| compound | space group | case | theory | remark | density of states within about 0.4 eV of the Fermi level [states/eV per atom] |
|---|---|---|---|---|---|
| A15 V$_3$Sn | - | - | SCAN | - | 1.244 |
| Sr$_2$Au$_3$Ga$_6$ | P31m | neutral Ga vacancy ($\mathrm{V_{Ga}}$) (4-fold site), supercell size: 33 atoms | r²SCAN | - | 0.410 |
| V2TaNb2C5 | C2/m | neutral H interstitial, 30-atom cell | GGA-PBEsol | - | 0.412 |
| Sc$_3$Ge$_4$ | Cmcm | - | DFT-LDA | - | 0.375 |
| Au$_9$CuIn$_2$ | P4/mmm | - | SOGGA11 | - | 0.317 |
| Cu$_2$SnTe$_3$ | Cm | - | SCAN+rVV10 | - | 0.188 |
| La$_2$Rh$_4$InSn$_3$ | P-4m2 | neutral In-on-Sn antisite ($\mathrm{In_{Sn}}$) (4-fold site), supercell size: 30 atoms | GGA-PBEsol | - | 0.717 |
| TiRhP | P31m | neutral Rh-on-Ti antisite, 27-atom cell | SCAN+rVV10 | - | 0.592 |
| Ti$_3$Ni$_4$ | R-3 | Hf incorporated on the Ni sublattice ($\mathrm{Hf_{Ni}}$) (14-fold site), 1 out of 16 | r²SCAN | - | 0.977 |
| CuGe$_2$P$_3$ | Imm2 | - | PBEsol+D3(BJ) | - | 0.118 |
| dicalcium cuprate (Ca$_2$CuO$_3$) | Immm | H incorporated on the O sublattice ($\mathrm{H_{O}}$) (next to 1 Cu), doped with 16.7% hydrogen | GGA-PBEsol | doubtful: the average over energy may be far from the value at the Fermi level itself, and can even change the other way | 0.238 |
| Hf2GaC | R3m | Sn substituting for Ga, 1 in 7 | HSE | - | 0.261 |